crystal; symmetry; theory; result
tetragonal Ta₂FePd intermetallic; P4/mmm; r2SCAN; "Bader partial charge averaged over Ta sites 0.83 e; Bader partial charge averaged over Fe sites -0.72 e; Bader partial charge averaged over Pd sites -0.94 e"
rhombohedral magnesium rhodium tin oxide MgRh₂SnO₆; R3; r2SCAN; "Bader partial charge averaged over Mg sites 1.77 e; Bader partial charge averaged over Rh sites 1.34 e; Bader partial charge averaged over Sn sites 2.53 e; Bader partial charge averaged over O sites -1.16 e"
monoclinic lithium tin nitride LiSnN; C2/m; r2SCAN+rVV10; "Bader partial charge averaged over Li sites 0.88 e; Bader partial charge averaged over Sn sites 0.91 e; Bader partial charge averaged over N sites -1.79 e"
rhombohedral AgGaAl₂ intermetallic; R3̄m; r2SCAN; "Bader partial charge averaged over Ag sites -0.84 e; Bader partial charge averaged over Ga sites -0.84 e; Bader partial charge averaged over Al sites 0.84 e"